We ran DFT-PBEsol on CaLaPdCu [#38] and found that its cell volume per atom is 24 Å^3/atom.